Computed values

* Hf at the Σ11 (113)[1-10] symmetric tilt grain boundary of fcc Cu, one solute per 0.85 nm² of boundary area: PBEsol (remark: only its sign in r2SCAN was checked against measurements) Rice-Wang change in the work of separation per solute atom (negative if embrittling) (solute left where the cleavage finds it) 0.55 eV